Simulation summary

According to LAK, Pt3Ti2NiAl9 (space group R3) (remark: doubtful: it includes the strain energy of another functional's geometry) has an alloy formation enthalpy from the P3m1 parent compounds PtNiAl₃ and PtTiAl₃ of 64.94 meV atom⁻¹.